Computed values

When SiI4 on an a-SiO2 surface with an OH density of 4.1 nm⁻² (intact molecule, surface coverage 0.69 nm^-2) is calculated with ωB97M-V//r2SCAN+rVV10 (remark: the same calculation in r2SCAN+rVV10 missed its lab check; one small patch, and a learned potential made the glass; the surface is metastable, as it has a lower form), the adsorption energy (negative if bound) is -0.89 eV.